Simulation summary

[DFT-PBEsol] W6Ni7 (space group R-3m), +1.5% biaxial strain in the (0001) plane, other dimensions held: density of states within about 0.4 eV of the Fermi level = 1.111 states/eV per atom, energy relative to the unstrained cell = 11.72 meV/atom, mean in-plane stress, positive in tension = 9.707 GPa
[DFT-r2SCAN] Co6NiTa2Ti2 (space group P3m1): density of states within about 0.4 eV of the Fermi level = 0.864 states/eV per atom
[DFT-r2SCAN] CoFeC (space group P2/m), uudd state: density of states within about 0.4 eV of the Fermi level = 0.731 states/eV per atom, largest spin moment on one atom = 2.216 μB
[PBEsol+SOC] Cr2P (space group Pnma): density of states within about 0.4 eV of the Fermi level = 1.041 states/eV per atom, largest spin moment on one atom = 1.071 μB, largest orbital moment on one atom, in size = 0.005 μB
[DFT-PBEsol] U2Cr3Si (space group P63/mmc): density of states within about 0.4 eV of the Fermi level = 1.509 states/eV per atom
[vdW-DF-cx] TaMnO4 (space group P2/c): density of states within about 0.4 eV of the Fermi level = 0.265 states/eV per atom, spin polarisation near the Fermi level = 97.74 %, largest spin moment on one atom = 3.572 μB
[DFT-PBEsol] Cd3SeTe2 (space group P-3m1): density of states within about 0.4 eV of the Fermi level = 0.315 states/eV per atom
[WC] Re3WP6Sb2 (space group Cm): density of states within about 0.4 eV of the Fermi level = 0.336 states/eV per atom
[SCAN+rVV10] AgCo4MnSe8 (space group F-43m): density of states within about 0.4 eV of the Fermi level = 0.263 states/eV per atom, spin polarisation near the Fermi level = 39.51 %, largest spin moment on one atom = 4.081 μB
[MS-B86bl] Ni2La3N6 (space group I4/mmm) (remark: doubtful: the average over energy may be far from the value at the Fermi level itself, and can even change the other way): density of states within about 0.4 eV of the Fermi level = 0.508 states/eV per atom
[DFT-r2SCAN] Ti5Al11 (space group P4mm), +3.6% uniaxial strain along [110]: density of states within about 0.4 eV of the Fermi level = 0.449 states/eV per atom, energy relative to the unstrained cell = 12.43 meV/atom, uniaxial stress, positive in tension = 6.911 GPa
[HSE06+D3(BJ)] HfWS2Te2 (space group P-3m1), -0.5% (0001) biaxial strain: density of states within about 0.4 eV of the Fermi level = 0.362 states/eV per atom